Simulation summary

Calculations on Cu substituting for Sc at the Σ3 (112)[1-10] symmetric tilt grain boundary of L1₂ Al3Sc (boundary loaded with 0.61 solute atoms per nm²) with LAK + Landauer transport (remark: the same calculation in r2SCAN missed its lab check on pure metals' clean boundaries; may not be converged) yield a change in specific resistance relative to the clean grain boundary of 0.030 fΩ m², an areal resistance of 1.81 fΩ m², a 1 − T̄ (T̄ = mean electron transmission probability) of 50.4 % and a Landauer–Büttiker conductance per unit area of 0.2786 ×10¹⁵ S/m².
Calculations on an O atom (bonded to 3 In and 1 Ga; 3.39 Å from the defect) at an O vacancy holding one H (charge -1; as H on metal; the missing O was bonded to 4 In; nearest metals In at 2.0 Å, In at 2.0 Å, In at 2.5 Å, In at 2.5 Å and Zn at 3.4 Å) in amorphous multicomponent oxide with In, Ga and Zn cations in a mole ratio of 10:1:1 with DFT-r2SCAN (remark: not checked against measurements; a learned potential made the glass; it may ionize in a larger cell; metals trap two of the electrons, and in HSE06 such forms are almost never as stable as charge +1; without the cell's charged background, about 0.2 eV higher per unit of positive charge; with the core hole its sign may differ) yield an initial-state contribution to the O 1s binding energy shift from the average over O atoms in the defect-free film of -0.24 eV and an initial-state O 1s core-level shift (CLS) from the same atom's binding energy in the pristine structure of -0.02 eV.
Calculations on Al replacing Co at the coincidence heterointerface of CoSi(001) in the B20 structure and the Ti-terminated (111) face of TiN (Co-site substitutional solute 1.9 Å off the interface plane, 1 solute per 1.15 nm², 6:15 surface-cell ratio, 0° in-plane rotation, TiN under 1.5% and -2.4% strain) with DFT-r2SCAN (remark: not checked against measurements; an idealized interface, with no sites tried inside the TiN; r2SCAN probably overstates its magnetism; the host has moments that may be an artifact; the interface was relaxed in a higher electronic state) yield a segregation energy relative to a substitutional site in bulk CoSi (negative = favorable segregation) of -0.94 eV.
Calculations on CF3C(O)CHC(CF2)OH* → CF2C(O)CHC(CF3)O* + H* on Al/Cu-terminated η2-CuAl(001) (axes b < c < a) with r2SCAN+rVV10//rev-vdW-DF2 (remark: the same calculation in rev-vdW-DF2 missed its lab check; the surface itself rearranges) yield an ETS − EIS, with the adsorbed reactant as initial state of 0.69 eV.
Calculations on the Sc_Si–Ti_Si center in 4H-silicon carbide (4H polytype, charge 0, spin 1/2, on the quasi-cubic site of Si and the quasi-cubic site of Si, about C1 symmetry, nucleus: Sc with 4 C at 2.08 to 2.17 Å, part of the defect, 2.17 Å from the atom with the most spin) with DFT-HSE06 (remark: transition-metal guests' couplings missed their lab check) yield an isotropic ⁴⁵Sc hyperfine coupling constant A_iso of 63.1 MHz and an anisotropic hyperfine constant b of ⁴⁵Sc (A∥ = a + 2b) of 31.1 MHz.
With DFT-r2SCAN, we obtain for the C_B–N_B center in hexagonal boron nitride (at the measured lattice, charge -1, C1 symmetry, local vibrational mode: the only one, mainly a stretch of N-C) (remark: the structure may be metastable in r2SCAN; may lie within the host's longitudinal optical band) a harmonic wavenumber of 1592 cm-1, a harmonic LVM frequency (defect carbon as ¹³C instead of ¹²C) of 1563 cm-1 and a harmonic wavenumber after ¹⁴N → ¹⁵N isotope substitution at an N site 1.28 Å from the defect C atom of 1575 cm-1.
Calculations on an O atom (bonded to 3 In; 3.52 Å from the defect) at an O vacancy holding one H (charge +1; as H on metal; the missing O was bonded to 3 In; nearest metals In at 2.0 Å, In at 2.0 Å, In at 2.2 Å, Zn at 3.3 Å and In at 3.6 Å) in a-InZnO (In:Zn = 5:1) with DFT-r2SCAN (remark: not checked against measurements; a learned potential made the glass; without the cell's charged background, about 0.2 eV higher per unit of positive charge; with the core hole its sign may differ) yield an initial-state contribution to the O 1s binding energy shift from the average over O atoms in the defect-free film of 0.01 eV and an initial-state O 1s core-level shift (CLS) from the same atom's binding energy in the pristine structure of 0.07 eV.
With ωB97M-V/SMD//B3LYP-D4 with no outer waters, we obtain for the [Sn(C2H4NO2)2] species in an aqueous medium (distorted pyramidal, with the ion at the apex, singlet, ligand bound by 2 amine N and 2 carboxyl O; ligand, in any protonation state: glycinate) a Sn partial atomic charge (IAO) of 1.06 e, a mean intrinsic atomic orbital charge per glycinate ligand of -0.53 e and a net atomic charge of the most positive H from IAO population analysis of 0.335 e.
Calculations on an O atom (bonded to 3 In and 1 Zn; 2.61 Å from the defect) at an O vacancy (charge +2; the missing O was bonded to 4 In; nearest metals In at 2.6 Å, In at 2.7 Å, In at 2.7 Å, In at 2.8 Å and Zn at 3.4 Å) in a-InZnO (In:Zn = 1:1) with LAK on r2SCAN geometries (remark: such values missed their lab check; a learned potential made the glass; includes a lasting rearrangement of the glass) yield a nuclear quadrupole coupling constant C_Q of ¹⁷O of -2.57 MHz.
With r2SCAN+rVV10, we obtain for the (10-10) surface of GaN, capped with one NH2 per top-layer Ga and one H per top-layer N, after uptake of 4.1 HF per nm² (A = 0.99 nm² per surface cell) (remark: from a provisional projection) a mean F-Ga ICOHP for added F bonded to 1 Ga of -5.91 eV and a mean ICOBI per F–Ga bond, added F with 1 Ga neighbors of 0.52.
Calculations on a Zn atom (bonded to 4 O; 2.38 Å from the defect) at interstitial H (charge +1; as a hydroxyl; nearest metals Zn at 2.4 Å, Zn at 2.5 Å, Zn at 2.6 Å, Zn at 3.2 Å and Zn at 3.2 Å) in amorphous Ga-Zn oxide (Ga:Zn = 1:2) with LAK on r2SCAN geometries (remark: such values missed their lab check; a learned potential made the glass) yield a ⁶⁷Zn quadrupolar coupling constant C_Q of 21.4 MHz.
Calculations on a Co atom (bonded to 7 C, and to Si of the surface) of intact adsorbed CoCp(CO)2 on dried a-SiO2 with strained, exposed Si atoms and 1.4 free OH groups per nm² (areal coverage of 0.69 per square nanometer) with r2SCAN ΔSCF on r2SCAN+rVV10 geometries (remark: its lab check passed, but had no case like this; one small patch, and a learned potential made the glass; the surface is metastable, as it has a lower form; its calibration, in a metal, may not carry over; at best metastable, as a reacted form is lower; less sure for a transition metal in a compound) yield an EB(Co 2p3/2) (adsorbate-free surface E_vac = 0, calibrated to one experimental line) of 787.62 eV.
Calculations on Mn migration by the interstitial mechanism in Nb (space group Im-3m) with DFT-r2SCAN (remark: this method missed its lab check; a lower path may be missing) yield a highest saddle-point energy relative to the substitutional solute of 2.72 eV.
Calculations on InGaZnO4 (R3m) doped with tantalum to 4.9×10²⁰ atoms/cm³ (4% of the indium sites) (crystal with separate Ga and Zn layers, neutral dopants in a periodic supercell, undoped r2SCAN lattice parameters, without SOC) with TASK on r2SCAN geometries (remark: not checked against measurements) yield an Ω_cell × rms electron–dopant matrix element Mkk′ for k and k′ 0.50 Å⁻¹ apart at 0.80 eV from the band edge of 31 eV Å³.
Calculations on one impact of a neutral 50 eV Ar atom on adsorbate-free Si0.5Ge0.5(100) with p(2×2) dimer buckling (perpendicular incidence, aimed at a spot 0.1 Å from the uppermost Si, trajectory missing an Si at 0.9 Å depth by 0.10 Å and an Ge at 3.1 Å depth by 1.97 Å, substrate temperature 0 K, depths below the highest host atom, negative above it) with r2SCAN molecular dynamics (remark: one trajectory, not a mean) yield an E_kin of the slab at 330.9 fs of 10.19 eV and an E_kin of the slab at 582.9 fs of 6.11 eV.
With DFT-PBEsol, we obtain for a single Ni atom adsorbed at a close-packed step of Ag(100) (remark: the adatom is metastable, as it's lower once it enters or rearranges the surface; functionals disagree on its spin) a step-foot site energy referenced to the terrace of -0.382 eV.